{"formula": "Hf6Al2N", "sg": "Fm-3m", "case": "(111) surface, 20.1 Å film", "xc": "PBEsol", "surface energy [J/m²]": 2.03}